DFT results

We ran r²SCAN on BaAu2Ga (space group Pnma) and found that its real part of the dielectric constant at a wavelength of 633 nm is -1.8 and its ε″(633 nm) is 16.
We ran r2SCAN+rVV10 on MnFe2Te3 (space group P2_1/m) and found that its Mn 3d partial density of states at the Fermi level per eV per Mn atom is 0.18, its Fe 3d partial density of states at the Fermi level per eV per Fe atom is 0.71, its Te 5s partial density of states at the Fermi level per eV per Te atom is 0.005 and its Te 5p partial density of states at the Fermi level per eV per Te atom is 0.28.